Computed values

We ran r2SCAN meta-GGA on a Zn atom (bonded to 4 O; 3.40 Å from the defect) at an O vacancy holding one H (charge -1; as H on metal; the missing O was bonded to 2 In, 1 Ga and 1 Zn; nearest metals Zn at 1.6 Å, In at 2.0 Å, In at 2.7 Å, Ga at 3.3 Å and Zn at 3.4 Å) in low-density a-InGaZnO4 (ρ = 5.53 g/cm³) (remark: not checked against measurements; a learned potential made the glass; metals trap two of the electrons, and in HSE06 such forms are almost never as stable as charge +1; includes a lasting rearrangement of the glass; without the cell's charged background, about 0.2 eV higher per unit of positive charge; with the core hole its sign may differ) and found that its initial-state Zn 1s core-level shift (CLS) from the mean Zn binding energy in the defect-free film is -0.18 eV and its initial-state chemical shift of the Zn 1s XPS binding energy from the same atom's defect-free value is 0.14 eV.